First-principles data

Calculations on the Cu2In2SeS3 (110) surface (space group C2, monoclinic) with r2SCAN+rVV10 yield a surface energy per unit area of 0.6 J/m^2.